Simulation summary

Calculations on the (0001) surface of layered hexagonal AlN in P63/mmc (12.6 Å film) with PET-OMat-S (machine-learned potential) yield a surface energy per unit area of 0.75 J/m².